formula & symmetry & lab value & method & result \\
\hline
Ba3Lu4O9 & R3 & - & PBE & ρ$_{calc}$ 7.89 g/cc; formation energy with respect to competing phases -13 meV per atom; cohesive energy 6.33 eV/atom \\
CaSeO4 & I41/a & density 3.93 g/cm³ (tetragonal) & r²SCAN & ρ$_{calc}$ 4.09 g/cc; formation energy with respect to competing phases -111 meV per atom; cohesive energy 4.48 eV/atom \\
AsSeI & P3m1 & - & r²SCAN & ρ$_{calc}$ 5.16 g/cc; formation energy with respect to competing phases 52 meV per atom; cohesive energy 2.35 eV/atom \\
BiTi$_{8}$O$_{7}$ & Cmmm & - & r²SCAN & ρ$_{calc}$ 5.89 g/cc; formation energy with respect to competing phases 29 meV per atom; cohesive energy 6.18 eV/atom; DOS at E$_{F}$ 0.44 per eV per atom \\
KNaSe & Pnma & - & r2SCAN+rVV10 & ρ$_{calc}$ 2.85 g/cc; formation energy with respect to competing phases -44 meV per atom; cohesive energy 2.90 eV/atom \\
AgFeO3 & Pm-3m & - & r²SCAN & ρ$_{calc}$ 6.73 g/cc; formation energy with respect to competing phases 239 meV per atom; cohesive energy 3.91 eV/atom; DOS at E$_{F}$ 0.75 per eV per atom \\
K$_{2}$PdC$_{2}$ & P$\bar{3}$m1 & - & r²SCAN & ρ$_{calc}$ 2.91 g/cc; formation energy with respect to competing phases -44 meV per atom; cohesive energy 4.27 eV/atom \\
PON (phosphoryl nitride) & C2 & - & PBE & ρ$_{calc}$ 1.79 g/cc; formation energy with respect to competing phases 84 meV per atom; cohesive energy 4.97 eV/atom \\
K$_{2}$AuOI & Pmma & - & r²SCAN & ρ$_{calc}$ 5.22 g/cc; formation energy with respect to competing phases 53 meV per atom; cohesive energy 3.05 eV/atom \\
cubic monocalcium silicate perovskite & - & density 4.23 g/cm³ (perovskite, 298 K) & r²SCAN & ρ$_{calc}$ 4.24 g/cc; formation energy with respect to competing phases 195 meV per atom; cohesive energy 6.14 eV/atom \\
GdB$_{2}$ (gadolinium diboride) & P6/mmm & density 7.92 g/cm³ (hexagonal, theoretical density) & PBE & ρ$_{calc}$ 7.99 g/cc; cohesive energy 5.87 eV/atom; DOS at E$_{F}$ 0.45 per eV per atom \\
TiFeRu$_{4}$Al$_{2}$ & I4$_{1}$/amd & - & r²SCAN & ρ$_{calc}$ 8.69 g/cc; formation energy with respect to competing phases -26 meV per atom; cohesive energy 5.85 eV/atom; DOS at E$_{F}$ 0.36 per eV per atom \\
CsOsWO6 & Imma & - & r2SCAN+rVV10 & ρ$_{calc}$ 7.47 g/cc; formation energy with respect to competing phases -13 meV per atom; cohesive energy 5.82 eV/atom \\
spinel cadmium manganite & - & - & r²SCAN & ρ$_{calc}$ 5.70 g/cc; formation energy with respect to competing phases -17 meV per atom; cohesive energy 4.57 eV/atom \\
LiCdCl$_{3}$ & R$\bar{3}$m & - & vdW-DF3-opt2 & ρ$_{calc}$ 3.01 g/cc; formation energy with respect to competing phases 149 meV per atom \\
Cs$_{2}$NiPdCl$_{6}$ & P$\bar{6}$m2 & - & r2SCAN+U & ρ$_{calc}$ 4.05 g/cc; formation energy with respect to competing phases 27 meV per atom \\
TaIrSi & F-43m & - & r2SCAN+rVV10 & ρ$_{calc}$ 12.95 g/cc; formation energy with respect to competing phases 78 meV per atom; cohesive energy 7.72 eV/atom \\
Cs3AuO & Pm-3m & - & r²SCAN & ρ$_{calc}$ 5.23 g/cc; formation energy with respect to competing phases 81 meV per atom; cohesive energy 2.43 eV/atom \\
Y$_{2}$Sc$_{6}$O$_{3}$ & I4/mmm & - & r²SCAN & ρ$_{calc}$ 4.09 g/cc; formation energy with respect to competing phases 209 meV per atom; cohesive energy 5.27 eV/atom; DOS at E$_{F}$ 0.76 per eV per atom \\
Sr2CrRuO6 & P4/mmm & - & r²SCAN & ρ$_{calc}$ 6.01 g/cc; cohesive energy 5.41 eV/atom; DOS at E$_{F}$ 0.404 per eV per atom \\
HoIr2Si & I41/amd & - & PBE & ρ$_{calc}$ 13.35 g/cc; formation energy with respect to competing phases -36 meV per atom; DOS at E$_{F}$ 0.37 per eV per atom \\
RbCr$_{2}$Cl$_{5}$ & Cmmm & - & r2SCAN+U+rVV10 & ρ$_{calc}$ 2.99 g/cc; formation energy with respect to competing phases 24 meV per atom \\
YMg$_{3}$N$_{3}$ & P6$_{3}$/mmc & - & r²SCAN & ρ$_{calc}$ 3.68 g/cc; formation energy with respect to competing phases 51 meV per atom; cohesive energy 4.54 eV/atom \\
Hf$_{2}$Ni$_{2}$P & Cmcm & - & r²SCAN & ρ$_{calc}$ 11.05 g/cc; formation energy with respect to competing phases 116 meV per atom; cohesive energy 5.89 eV/atom; DOS at E$_{F}$ 0.66 per eV per atom \\